First-principles data

anatase TiO2 with 1 Sn for Ti in 8 formula units ((101) film at -2% biaxial strain, space group Cm, the ideal anatase cell's axes) was studied in PBEsol on r2SCAN+rVV10 geometries (remark: not checked against measurements), where its mean Born dynamical charge of oxygen in the a direction equals -2.98 e, its mean oxygen dynamical effective charge along the b axis equals -3.15 e and its mean cc component of the Born effective charge tensor of O equals -2.68 e.

Within ωB97X-D3(BJ), gaseous SiH3(NEtMe) (name: (ethylmethylamino)silane) is found to have a center-to-ligand Si-H separation of 1.496 Å, an internuclear separation R(Si–N) of 1.716 Å, a min ∠H-Si-H of 107 deg, a largest H–Si–H bond angle of 111 deg, a smallest ∠(H–Si–N) of 108 deg and a maximum H-Si-N angle of 115 deg.

Within harmonic transition-state theory on r2SCAN+rVV10//rev-vdW-DF2, dissociation of adsorbed Rh(CO) into Rh* and CO* on Rh(211) (remark: the same calculation in rev-vdW-DF2 missed its lab check on barriers; the slab's lower magnetic state isn't used) is found to have a log10 of the forward rate constant in s⁻¹ at 200 °C of 10.4, a log10 of the forward rate constant in s⁻¹ at 300 °C of 10.9, a log10 of the forward rate constant in s⁻¹ at 400 °C of 11.2 and a log10 of the reverse rate coefficient in s⁻¹ per surface site at 300 °C, for unit coverages of the reacting species of 10.4.

bond scission in a free Au(PF3) molecule yielding Au and PF3 was studied in ωB97M-V//ωB97X-D3(BJ) (remark: not checked against measurements), where its bond strength (BDE, 0 K) equals 0.62 eV.

Within r2SCAN-D4//PBE0-D3(BJ), the gas-phase reaction Al(CH3CH(CH2)CH3)2(CH3O) → Al(CH3CH(CH2)CH3)(CH3O)(CH3) + CH3CHCH2 (remark: the same calculation in ωB97M-V missed its lab check on main-group barriers) is found to have an activation enthalpy at 298 K (one step) of 135.9 kJ/mol.

The 15 O atoms (those within 4 Å of the defect) at an O vacancy holding one H (charge -1; as H on metal; the missing O was bonded to 3 Ga; nearest metals Ga at 1.8 Å, Ga at 2.0 Å, Ga at 2.3 Å, In at 2.8 Å and Ga at 2.9 Å) in a-In–Ga–Zn–O with cation ratio In:Ga:Zn = 1:4:1 was studied in r²SCAN (remark: not checked against measurements; a learned potential made the glass; metals trap two of the electrons, and in HSE06 such forms are almost never as stable as charge +1; includes a lasting rearrangement of the glass; without the cell's charged background, about 0.2 eV higher per unit of positive charge), where its mean initial-state chemical shift in O 1s binding energy with respect to the same sites in the defect-free host equals 0.04 eV.

the unimolecular decomposition of InS⁻ to In and S⁻ in vacuum was studied in ωB97M-V//ωB97X-D3(BJ) (remark: not checked against measurements), where its reaction energy for dissociation at 0 K equals 3.53 eV.

Within r²SCAN, a free-standing 0.48 nm thick (100) film of W (Im-3m) (3 atomic layers, 300 K, current along [001], by projection on atomic spheres) (remark: magnetic here, unlike the bulk, perhaps spuriously; functionals differ widely on its moments) is found to have a relative contribution of atomic layer 1 from the top to the ballistic conductance of 41.8 % and a relative contribution of atomic layer 2 from the top to the ballistic conductance of 16.4 %.